Simulation summary

## gaseous Ca(O2CH), name: (formato)calcium
ωB97M-V//ωB97X-D3(BJ) results
change in cation energy upon geometry optimization from the neutral structure: -0.11 eV
energy of the optimised anion relative to the vertically formed anion: -0.06 eV

## gaseous GaMe2(NHtBu), name: (tert-butylamido)dimethylgallium
ωB97M-V//ωB97X-D3(BJ) results
change in cation energy upon geometry optimization from the neutral structure: -0.56 eV

## gaseous InMe2(nPr), name: dimethyl(propyl)indium
ωB97M-V//ωB97X-D3(BJ) results
change in cation energy upon geometry optimization from the neutral structure: -1.03 eV

## gaseous ZnH, name: zinc monohydride
ωB97M-V//ωB97X-D3(BJ) results
change in cation energy upon geometry optimization from the neutral structure: -0.06 eV
energy of the optimised anion relative to the vertically formed anion: -0.07 eV